Computed values

HSEsol predicts that Ti2CoNiPt4Al4 [Cm, #8] (remark: doubtful: it includes the strain energy of another functional's geometry) has a mixing energy relative to TiCoPt2Al2 and TiNiPt2Al2 in the Amm2 structure of 0.516 meV atom⁻¹.